Computed values

## Y17Bi6SbO36 in P1
r2SCANh results
calculated Eg (with SOC): 3.35 eV
volumetric mass density: 6.17 g/cc

## ordered In0.875Al0.125As in F-43m, No. 216
HSE06 hybrid DFT results
calculated Eg (with SOC): 0.58 eV

## Ga16WTe8Se31 in Cm
HSEsol results
calculated Eg (with SOC): 1.21 eV
volumetric mass density: 5.67 g/cc
energy relative to competing phases: 113 meV per atom

## Ag24P7NSe32 in Cm, No. 8
r2SCANh results
calculated Eg (with SOC): 0.96 eV
volumetric mass density: 5.75 g/cc
energy relative to competing phases: 58 meV per atom

## ordered In1.9375Ga0.0625O3 in R3, No. 146
r2SCANh results
calculated Eg (with SOC): 2.69 eV
volumetric mass density: 7.29 g/cc
energy relative to competing phases: 26 meV per atom

## Ca7Ta12SiO38 in R3, No. 146
r2SCAN meta-GGA results
calculated Eg (with SOC): 3.20 eV

## Ca7ZnZr12O32 in Cm, No. 8
HSE06 hybrid DFT results
calculated Eg (with SOC): 5.17 eV

## LiNbO3-type zinc metastannate, temperature: 300, carriers: electrons, doping: 19
r2SCAN's bands with HSE06's correction to the gap (with spin-orbit coupling) results
calculated Eg (with SOC): 3.19 eV
expt.: band gap = 3.4 eV

## (SeClF5)(SeF6)11 in P1, No. 1
HSE06 hybrid DFT results
calculated Eg (with SOC): 4.25 eV

## Sr7Ti12SnO32 in Cm, No. 8
HSE06 hybrid DFT results
calculated Eg (with SOC): 2.79 eV
volumetric mass density: 4.37 g/cc
energy relative to competing phases: 39 meV per atom

## Ag8Cd15Ga8SnS32 in P1
HSEsol results
calculated Eg (with SOC): 1.52 eV
volumetric mass density: 4.81 g/cc
energy relative to competing phases: 16 meV per atom

## ordered GaSb0.125As0.875 in F-43m, No. 216
HSE06 hybrid DFT results
calculated Eg (with SOC): 0.78 eV

## ordered Pb2Hf0.125Ti0.875O4 in Cm, No. 8
r2SCANh results
calculated Eg (with SOC): 3.35 eV
volumetric mass density: 7.14 g/cc

## ordered MgSnSb0.0625P1.9375 in C2, No. 5
r2SCANh results
calculated Eg (with SOC): 2.12 eV
volumetric mass density: 3.48 g/cc
energy relative to competing phases: 8 meV per atom

## Cs8Sm7Ge8SbSe32 in P1, No. 1
HSEsol results
remark: 4f levels left out
calculated Eg (with SOC): 2.33 eV

## La12Sn5Se28 in P1
HSE06 hybrid DFT results
calculated Eg (with SOC): 1.40 eV

## Mg16Sn15SiP32 in I-4
r2SCANh results
calculated Eg (with SOC): 2.36 eV
volumetric mass density: 3.37 g/cc
energy relative to competing phases: 3 meV per atom

## PbMg8Hg8Cd15Se32 in P-4, No. 81
HSEsol results
calculated Eg (with SOC): 0.99 eV
volumetric mass density: 5.80 g/cc
energy relative to competing phases: 26 meV per atom

## Sn24Ge7O37(SO3) in P1, No. 1
r2SCANh results
calculated Eg (with SOC): 2.62 eV
volumetric mass density: 5.53 g/cc
energy relative to competing phases: 153 meV per atom

## YAl15As16S48 in Cm, No. 8
HSE06 hybrid DFT results
calculated Eg (with SOC): 1.80 eV

## Cu2Mg28GaAlO32 in Cmmm
r2SCANh results
calculated Eg (with SOC): 2.05 eV
volumetric mass density: 3.97 g/cc
energy relative to competing phases: 52 meV per atom

## Cs4Sc4TaP7S28 in P1, No. 1
HSEsol results
calculated Eg (with SOC): 2.96 eV
volumetric mass density: 2.86 g/cc
energy relative to competing phases: 12 meV per atom

## BiGa3Nb12O36 in Cm, No. 8
r2SCANh results
calculated Eg (with SOC): 3.56 eV
volumetric mass density: 5.43 g/cc
energy relative to competing phases: 88 meV per atom

## Ba15Zr4Ti12SnO48 in Cm, No. 8
HSEsol results
calculated Eg (with SOC): 3.12 eV
volumetric mass density: 6.22 g/cc
energy relative to competing phases: 18 meV per atom